Calculated properties

Mg2ScTaN4 in P2/m / r2SCAN / compression modulus 202 GPa
GaCr₂Te₄ in #227 / r2SCAN+rVV10 / compression modulus 55 GPa
Ca6AsP2I3 in C2/m / r2SCAN+rVV10 / compression modulus 37 GPa
Ti₂Cr₄Si₅ in #72 / r2SCAN / compression modulus 160 GPa
Na₅Co₃F₁₄ in #14 / r2SCAN+U / compression modulus 45 GPa
VCr₂B₂ in #127 / r2SCAN / compression modulus 301 GPa
CaBi in #194 / r2SCAN+rVV10 / compression modulus 38 GPa
alluaudite-type NaCdIn₂(PO₄)₃ / r2SCAN / compression modulus 92 GPa
CaNi₅B₂ in #71 / r2SCAN / compression modulus 164 GPa
Hf₂Nb₂Zn in #139 / r2SCAN / compression modulus 131 GPa
ScRu3Ga2 in Cmmm / r2SCAN / compression modulus 188 GPa
CaTiPt₂Ga₂ in #164 / r2SCAN / compression modulus 99 GPa
Ba₂PtZrO₆ in #225 / r2SCAN / compression modulus 174 GPa
ScPSe₄ in #2 / r2SCAN+rVV10 / compression modulus 23 GPa
Ta₂O₅ in #63 / r2SCAN / compression modulus 123 GPa
Tl3Al7S12 in P21 / r2SCAN / compression modulus 25 GPa
CaMgSi₂O₆ in #15 / r2SCAN / compression modulus 88 GPa [expt.: bulk modulus = 113 GPa (clinopyroxene, 298 K, adiabatic)]
α-FeP4 in P21/c / r2SCAN / compression modulus 143 GPa
RhZn₄ in #87 / r2SCAN / compression modulus 133 GPa
YMg₃Ag₂ in #194 / r2SCAN / compression modulus 59 GPa
ZrNbMn₄ in #12 / r2SCAN / compression modulus 93 GPa
Cu2V3(P5TeO20)(PO4) in P1 / r2SCAN+U / compression modulus 95 GPa
Ca4Ag2Sn in R-3m / r2SCAN / compression modulus 32 GPa
RuO2F in Pnna / r2SCAN / compression modulus 54 GPa